We ran DD-RSH-CAM on the point defect H_{i} in luzonite Ga0.75Al0.25As (#215) (an ordered alloy) and found that its distance from the H atom to its nearest neighbour, As (charge +1) is 1.51 Å and its distance from the H atom to its nearest neighbour, Al (charge -1) is 1.70 Å.